Computed values

DFT-r2SCAN predicts that NaYCr2O8 (space group #119) has a net magnetization of 0.00 μB per atom.